[r²SCAN on HSE06 geometries] AlN, pair made of a substitutional lithium impurity at the aluminum site and a substitutional zinc impurity at the aluminum site, charge -1, spin 1, about Cs symmetry, nucleus: Al with 4 N at 1.87 to 1.91 Å, 1.91 Å from the atom with the most spin: quadrupole coupling eQVzz/h of ²⁷Al = 4.98 MHz, net spin on the atom (in its Voronoi cell) = -0.001 electrons
[DFT-HSE06] α-Al2O3 (R-3c), Tc on Al's site, charge +2, spin 1, about C1 symmetry, nucleus: Al with 6 O at 1.81 to 2.04 Å, 2.89 Å from the atom with the most spin: quadrupole coupling eQVzz/h of ²⁷Al = -3.39 MHz, field-gradient asymmetry η = 0.10, net spin on the atom (in its Voronoi cell) = 0.004 electrons, net s spin on the atom (in its PAW sphere) = 0.002 electrons, net p spin on the atom (in its PAW sphere) = 0.001 electrons